{"formula": "β-trisilicon tetranitride", "sg": "P6_3/m, #176", "case": "Zn-on-Si substitution, charge q = 0, 2S = 2, n_def = 1×10²⁰ cm⁻³, direction-averaged", "xc": "HSE06 (partly with r2SCAN force constants) + T-matrix and Boltzmann transport", "remark": "the same calculation in r2SCAN missed its lab check; leaves out scattering by the defect's spin or reorientation; may not be converged in the phonon mesh; this method makes the pure crystal's conductivity far too high; the force constants are rough", "added lattice thermal resistivity Δ(1/κL) at room temperature [m K/kW]": 10}
{"formula": "gallium(III) nitride", "case": "P-on-N substitution paired with a P-on-N substitution, charge +1, spin 1/2, about Cs symmetry, nucleus: Ga with 3 N at 1.92 to 1.93 Å and 1 P at 2.24 Å, 2.24 Å from the atom with the most spin, mean of 2 alike", "xc": "DD-PBE0 on HSE06 geometries", "remark": "this charge is never the stable one", "CQ(⁶⁹Ga) [MHz]": 14.6, "site spin magnetisation (Voronoi-cell integration) [electrons]": 0.000}
{"formula": "Pt(CH3)2(CO)2 + AlH3 → PtH(CH3)(CO)2 + AlH2(CH3) TS (ligand exchange, gas phase)", "case": "singlet PES", "xc": "ωB97X-D3(BJ)", "breaking Pt–C bond length [angstrom]": 2.14, "order of the breaking platinum-carbon bond from Mayer analysis": 0.74, "breaking Al–H bond length [angstrom]": 1.64, "order of the breaking aluminum-hydrogen bond from Mayer analysis": 0.81, "Pt-H distance (forming bond) [angstrom]": 2.20, "Mayer bond order (MBO) of the Pt–H bond being formed": 0.09}
{"formula": "bcc Mo(110) / 4 atomic planes of CsCl-type NiAl(110) / bcc Mo(110) junction", "case": "lowest layer named first, shared in-plane supercell holding 6:4:6 surface cells, peak strain 3.1%, angle between close-packed rows across the lower interface 16°, across the upper 16°", "xc": "RPBE", "remark": "the same calculation in r2SCAN missed its lab check; an idealized interface", "work of adhesion Wad of the interface between NiAl and the top Mo layer [J m-2]": 3.10}